At the DFT-PBE level, cubic AlPtV [F4̄3m] shows a magnetic moment per atom of 0.00 μB per atom.
According to an independent-particle absorption spectrum (PBE, shifted to HSE06's gap), cubic AsKLi₂ [Fm3̄m] (gap: HSE06, wavelength: 589, thickness: 500) has a calculated optical absorption edge minus bandgap of 0.02 eV, a spread of the absorption onset energy E_onset between polarisations of 0.00 eV, a linear absorption coefficient at a wavelength of 589 nm of 0.00 per μm and a photovoltaic efficiency limit for an absorber thickness of 500 nm of 16.7 %.
At the DFT-r2SCAN level, rhombohedral LaNbO₆Ti [R3] shows a maximum zone-center phonon frequency without the nonanalytic correction of 881 cm-1.
According to DD-r2SCANH with spin-orbit coupling, trigonal Ca₂I₆Sr [P312] has an offset of the lowest direct gap above the band gap computed with DD-r²SCANH of 0.35 eV.
According to DFT-r2SCAN, hexagonal HHgRhSr [P6̄m2] has a bulk resistivity at room temperature of 9.9 μΩ-cm.
According to DFT-HSE06, tetragonal IKSe₂Tl₄ [I4/mcm] has a calculated minimum direct band gap of 0.68 eV.
According to phonons alone in PBEsol, at 300 K, rhombohedral PPoTh₂ [R3̄m] has an electron mean free path λ (300 K) of 6.9 nm.
According to r2SCAN+rVV10, monoclinic HLi₃MoO₅ [Cc] has a volume of 8.9 A^3/atom.